Computed values

Calculations on monoclinic HfV₂O₆ (hafnium vanadium oxide) (space group C2/m, no. 12) with a symmetry test for piezoelectricity yield a highest thin-film figure of merit for energy harvesting (e31,f²/ε) of 0.0 GPa, a piezoelectric d coefficient for hydrostatic loading of 0.0 pC/N, a max. piezoelectric shear coefficient d_shear of 0.0 pC/N and a maximum thickness-shear electromechanical coupling coefficient k² of 0.0 %.